Computed values

We ran r2SCAN on KAg3ZrSe4 in P-43m (+1.6% uniaxial strain along [110]) and found that its theoretical smallest valence-to-conduction band gap at the same k-point is 2.111 eV.